DFT results

| compound | symmetry | system | method | remark | lattice thermal conductivity at 300 K with a boundary scattering length of 20 nm [W/(m K)] | lattice thermal conductivity at 300 K with a boundary scattering length of 100 nm [W/(m K)] | lattice thermal conductivity at 300 K with a boundary scattering length of 1000 nm [W/(m K)] |
|---|---|---|---|---|---|---|---|
| 4H-SiC | P63mc | Mo on Si's site, 4H polytype, quasi-cubic (k) Si site, neutral, 2 unpaired electrons, 1e20 defects/cm³, averaged over directions | r2SCAN + T-matrix and Boltzmann transport | this method missed its lab check; leaves out scattering by the defect's spin or reorientation | 25.8 | 55.0 | 89.0 |